Computed values

| Formula | Space group | System | Method | Remark | Result |
|---|---|---|---|---|---|
| pristine Mo(110) | - | adsorbed product of the step aniline → NHPh* + H* (aniline dissociates at a bond to H), coverage 0.89 per nm² | r2SCAN on r2SCAN+rVV10 geometries | the product may have lower forms | Φ_(surface+adsorbate) 3.87 eV |
| gaseous LiMe | - | name: methyllithium | ωB97M-V//ωB97X-D3(BJ) | - | ΔE for cation relaxation from the neutral equilibrium structure -0.67 eV |
| 8-formula-unit anatase TiO₂ cell containing 2 Bi_Ti and 1 oxygen vacancy (V_O) | - | lowest arrangement found, stress-free, space group P-1 | DFT (PBEsol) | not checked against measurements; the anatase cell is probably only metastable | lowest zone-center optical phonon frequency of the 23-atom cell without LO-TO splitting 46 cm^-1; highest optic-mode wavenumber at the Brillouin-zone centre (cell of 23 atoms, LO–TO splitting omitted) 805 cm^-1 |
| amorphous MoO3 with 4.1 OH per nm² (a model of molybdenum's native oxide) | - | reaction Hf(NMe2)4 → Hf(NMe2)3* + NMe2* (Hf(NMe2)4 = tetrakis(dimethylamido)hafnium) at a full inhibitor layer of aniline (bound by aniline + OH* → C6H6N* + H2O; 2.7 per nm²), 1.46 nm² cell, gas at 10 Pa | transition-state theory on optB88-vdW//r2SCAN+rVV10 | not checked against measurements; a structure isn't fully relaxed; from a constrained structure, not a true saddle; its electronic state is in doubt; one patch of a glass that a learned potential made; the product can fall back, so it assumes a further step that takes 1 s; with estimated vibrations | log10 of the site-normalized net reaction rate in s⁻¹ at 150 °C, with competing channels neglected -0.6; log10 of the site-normalized net reaction rate in s⁻¹ at 250 °C, with competing channels neglected -0.4; log10 of the site-normalized net reaction rate in s⁻¹ at 350 °C, with competing channels neglected -1.3 |
| amorphous In-Ga-Zn-O (In:Ga:Zn = 2:1:1) | - | Ga atom (bonded to 6 O; 3.99 Å from the defect) at an O vacancy holding one H (charge -1; as H on metal; the missing O was bonded to 3 In and 1 Zn; nearest metals Zn at 1.9 Å, In at 2.2 Å, In at 2.2 Å, In at 2.8 Å and Zn at 3.5 Å) | DFT (r2SCAN) | not checked against measurements; a learned potential made the glass; it may ionize in a larger cell; metals trap two of the electrons, and in HSE06 such forms are almost never as stable as charge +1; without the cell's charged background, about 0.2 eV higher per unit of positive charge; with the core hole its sign may differ | initial-state chemical shift of the Ga 1s binding energy from its mean in the defect-free film 0.02 eV; defect-induced initial-state shift in the Ga 1s binding energy of the same atom 0.14 eV |
| (001)-oriented polar orthorhombic Hf₀.₅Zr₀.₅O₂ (space group Pca2_1) between short-circuited (0001)-oriented ruthenium electrodes | - | 8 cation planes thick, ordered alloy, hcp Ru strained to fit the film, abrupt single-domain model, polarization counted from cubic fluorite, polarized from bottom to top, with one O vacancy in the outermost layer at the bottom interface, one per 79 Å², neutral cell, planes counted from the interface that the polarization points away from | r2SCAN+rVV10 | not checked against measurements; the electrode is strained by up to 5.9% | layer-averaged cation Bader charge (cation layer 7) 2.67 e; layer-averaged cation Bader charge (cation layer 8) 2.42 e |
| bare Cu(111) surface | - | reaction Zr(NMe2)4 → Zr(NMe2)3* + NMe2* (Zr(NMe2)4 = tetrakis(dimethylamido)zirconium) at a full inhibitor layer of butanethiol (bound by BuSH → C4H9S* + ½ H2; 6.1 per nm²), less one molecule per cell,, 1.48 nm² cell, gas at 10 Pa | transition-state theory on rev-vdW-DF2//r2SCAN+rVV10 | not checked against measurements; a higher saddle may lie on the way; a surface atom is drawn up, over an unknown barrier; an unconfirmed saddle; with estimated vibrations | log10 of the rate constant from the adsorbed state in s⁻¹ at 250 °C -26.0 |
| amorphous InGaZnO₄ | - | O atom (bonded to 1 In and 2 Zn; 1.62 Å from the defect) at an O vacancy holding two H (charge +2; as one H on metal and a hydroxyl; the missing O was bonded to 1 In, 1 Ga and 1 Zn; nearest metals Ga at 1.8 Å, In at 2.4 Å, Zn at 2.5 Å, Zn at 3.0 Å and Ga at 3.6 Å) | DFT (r2SCAN) | such values missed their lab check; a learned potential made the glass; the sign means little, as η is near 1 | C_Q (e²qQ/h) of ¹⁷O 4.26 MHz; ηQ 0.91 |
| a 4-layer stack of InSe in AbbA BccB CaaC BccB stacking | - | sites lettered from the bottom, anions in capitals | rev-vdW-DF2 | not checked against measurements | mean on-site electrostatic potential of layer 2 with respect to that of layer 1 (layers labeled from the bottom) 11.4 mV; mean on-site electrostatic potential of layer 3 with respect to that of layer 2 (layers labeled from the bottom) -9.3 mV; mean on-site electrostatic potential of layer 4 with respect to that of layer 3 (layers labeled from the bottom) -8.8 mV |
| non-crystalline Al₂O₃ carrying 7.2 OH per nm² of surface | - | N atom (bonded to 2 H and C, and to Al of the surface) of intact adsorbed aniline, coverage 0.90 per nm² | PBEsol ΔSCF on r2SCAN+rVV10 geometries | not checked against measurements; one small patch, and a learned potential made the glass; the surface is metastable, as it has a lower form | N 1s binding energy shift relative to N bonded to 2 H and C in gas-phase aniline 0.80 eV |
| an extra Na atom in amorphous ZnSnO3 | - | Fermi level at mid-gap | PBEsol on r2SCAN geometries | not checked against measurements; a learned potential made the glass | energetically favored charge state 1 e |
| free-standing Hf₀.₅Zr₀.₅O₂ slab (parent phase: monoclinic P21/c, orientation: (010), cation layers: 6) | - | Hf and Zr in alternate planes, with 1 NH3 taken up on each face per 27 Å² cell | one-shot HSE06 on r2SCAN+rVV10 orbitals and geometries | not checked against measurements; sensitive to the arrangement of H; the k-mesh can miss a band edge | electron affinity (E_vac − bulk EC), higher-E_vac face 1.96 eV; EA (bulk band edge, lower-vacuum-level surface) 1.92 eV |
| diamond cubic Si | - | carbon–antimony complex (Cᵢ–Sb_Si), charge +2, spin 1/2, about Cs symmetry | PBEsol on HSE06 geometries | another electronic state than HSE06's | net unpaired spin on all carbon atoms combined 0.13 electrons; net unpaired spin on all antimony atoms combined 0.00 electrons; net unpaired spin on all silicon atoms combined 0.86 electrons |
| chlorine-passivated Si₀.₅Ge₀.₅(100)-(2×1) surface with a single Cl on every dimer atom | - | reaction Cl* + SiHCl3 → H* + SiCl4, 1.22 nm² cell, gas at 10 Pa | transition-state theory on optB88-vdW//r2SCAN+rVV10 | r2SCAN+rVV10 missed its lab check on sticking probabilities; one random arrangement of the alloy | log10 of the site-normalized net reaction rate in s⁻¹ at 150 °C, with competing channels neglected -16.3; log10 of the site-normalized net reaction rate in s⁻¹ at 250 °C, with competing channels neglected -13.3; log10 of the site-normalized net reaction rate in s⁻¹ at 350 °C, with competing channels neglected -11.2; log10 of the site-normalized net reaction rate in s⁻¹ at 450 °C, with competing channels neglected -9.6 |
| pristine RuAl (110) facet | - | S atom (in FS; bonded to F, and to 2 Ru of the surface) of reacted SF4 (split into FS (on Ru), F (on Al) and 2 × F (on Al and Ru)), coverage 1.00 per nm² | PBEsol ΔSCF on r2SCAN+rVV10 geometries | not checked against measurements; other products may be lower | EB(S 2p3/2) + Φ(adsorbate-free surface) − EB(S 2p3/2 of S bonded to 4 F in gas-phase SF₄) -9.15 eV |
| non-crystalline SiO₂ with 4.1 surface OH groups per square nanometer | - | reaction O-H* + AlCl3 → O-AlCl2* + HCl at a full inhibitor layer of (dimethylamino)trimethylsilane (bound by SiMe3(NMe2) + H* → SiC3H9* + C2H7N; 2.8 per nm²), less one molecule per cell,, 1.45 nm² cell | ωB97M-V//r2SCAN+rVV10 | not checked against measurements; one patch of a glass that a learned potential made; the slab has a lower form | ETS relative to the separated reactants -0.80 eV; activation energy from the adsorbed state 0.70 eV; shift of the transition-state energy by the inhibitor, inhibited less uninhibited surface, each at its best site 0.24 eV; reaction energy to the adsorbed products, relative to the separated reactants -1.36 eV; ΔEr for non-interacting reactants going to non-interacting products -1.02 eV |
| gaseous AsH2(CF3) | - | name: (trifluoromethyl)arsine | CCSD(T)//ωB97X-D3(BJ) | not checked against measurements; the ion is at best metastable | adiabatic electron affinity Eea -0.29 eV; E(neutral) − E(anion) at the anion's equilibrium geometry 1.20 eV |
| TiO₂ (rutile phase, 8-f.u. supercell, 1 Ti replaced with Ge) | - | (110) film at +2% biaxial strain, space group C2/m | r2SCAN+rVV10 | not checked against measurements; for one orientation of the dopants | Ge effective coordination number 5.9; maximum atomic displacement of Ge relative to its ideal position 0.00 Å; maximum atomic displacement of O relative to its ideal position 0.06 Å |
| In₂Se₃ monolayer (α-In₂Se₃ type) | - | at -4% biaxial strain, uniform polarization reversal at fixed lattice | DFT (r2SCAN) | not checked against measurements; rough | barrier out of a deeper well on the path 64 meV per 5-atom cell |
| Cl⁺ loss from the rearranged gas-phase TiH₃Cl⁺ ion to give TiH₃ | - | - | ωB97M-V//ωB97X-D3(BJ) | not checked against measurements | D(0 K) 9.60 eV |
| Σ39 (111) twist grain boundary in fcc Ir | - | - | PBEsol + SOC + Landauer transport | the same calculation in r2SCAN missed its lab check | specific resistance 0.460 fΩ m²; mean electron reflection probability 45.5 %; area-normalised Landauer conductance, G/A 0.9888 ×10¹⁵ S/m² |
| SiI₃CH₂CHCH₂ adsorbed on Si-terminated MnP-type RhSi(011) (axes b < a < c) | - | - | rev-vdW-DF2 | - | nearest-neighbour C_ads–Si_surf distance 1.94 Å; nearest-neighbour I_ads–Rh_surf distance 2.82 Å; longest C-C bond length in the adsorbate 1.57 Å; C-Si bond length of the adsorbed species 1.89 Å; r_max(Si–I), adsorbate-internal bonds 2.52 Å |
| pristine Ru(0001) | - | N atom (bonded to N, and to Ru of the surface) of intact adsorbed N2, coverage 0.99 per nm² | r2SCAN ΔSCF on r2SCAN+rVV10 geometries | not checked against measurements | N 1s BE shift vs. N bound to N in N₂(g), with the adsorbate-free surface's work function added -4.51 eV; nitrogen 1s binding energy shift excluding final-state relaxation (measured from N bonded to one neighbouring N in N₂ vapour, aligned to the vacuum level by adding the adsorbate-free work function) 1.00 eV; core-hole relaxation part of the work-function-corrected ΔEB(N 1s) w.r.t. N bound to a neighbouring N in gas-phase N₂ (adsorbate-free surface's φ added) -5.51 eV |
| wurtzite AlN | P6₃mc | germanium atom occupying a nitrogen lattice site, charge +1, spin 1, about Cs symmetry, nucleus: N with 4 Al at 1.88 to 1.91 Å, 3.24 Å from the atom with the most spin | hybrid DFT (HSE06) | - | ¹⁴N HFC principal value Aii (lowest in magnitude) 3.16 MHz; ¹⁴N HFC principal value Aii (second largest in magnitude) 3.19 MHz; A(¹⁴N) principal value (largest in magnitude) 6.97 MHz; core-polarization correction to the ¹⁴N Fermi-contact hyperfine coupling -1.15 MHz |